| crystal | system | method | remark | harmonic wavenumber [cm-1] |
|---|---|---|---|---|
| α-cristobalite SiO2(101) with 4.9 single silanols per nm² | loss peak (mostly the antisymmetric C-H stretch of CH3 bonded to C) in the infrared difference spectrum (after less before, reacting groups only, field normal to the surface, 20 cm-1 line width) of the step O-Hf(NEtMe)(OH)2* + H2O → O-Hf(OH)3* + HNEtMe (earlier: Hf(NEtMe)4 binds at O-H and loses NEtMe as HNEtMe, then H2O replaces the grafted group's NEtMe with OH, releasing HNEtMe (twice)), 1.6 nm² cell | r2SCAN+rVV10 | such values missed their lab check in r2SCAN+rVV10; the product may have lower forms | 3091 |